Calculated properties

Ni adatom on the Al/Ni-terminated (211) surface of CsCl-type NiAl, without surface reconstruction by RPBE (remark: the same calculation in r2SCAN missed its lab check on pure metals' adatoms; its lowest form is Ni on Al's site plus Al adatom) -> migration barrier counted from the lowest metastable state on its path (across [01-1]) 0.56 eV
the Ca adatom on Ca/Si-terminated R-3m CaSi2(11-20), top atoms shifted to the lowest form found in the cut's own cell by DFT-PBEsol (remark: the same calculation in r2SCAN missed its lab check on pure metals' adatoms; its lowest form is Si vacancy plus Si adatom plus Ca adatom; a lower path may exist; may include the magnetism of the slab's underside; uses lower magnetic states in which it wasn't relaxed; this form of the face wouldn't be stable in equilibrium) -> migration barrier counted from the lowest metastable state on its path (across [1-10]) 1.19 eV, saddle-point energy relative to the unreconstructed defect (across [1-10]) 1.13 eV
Si vacancy on Ni-terminated δ-Ni2Si(100), most stable bulk-truncated termination by RPBE (remark: the same calculation in r2SCAN missed its lab check on pure metals' adatoms; its lowest form is Ni vacancy plus Ni on Si's site; a lower path may exist) -> migration barrier counted from the lowest metastable state on its path (across [010]) 2.17 eV
Hf adatom on the Hf/Si-terminated (001) surface of C49 HfSi2, without surface reconstruction by RPBE (remark: the same calculation in r2SCAN missed its lab check on pure metals' adatoms; its lowest form is Hf on Si's site plus Si adatom; a lower path may exist; uses lower magnetic states in which it wasn't relaxed; this ideal face wouldn't be stable in equilibrium) -> migration barrier counted from the lowest metastable state on its path (across [100]) 2.78 eV, saddle-point energy relative to the unreconstructed defect (across [100]) 2.89 eV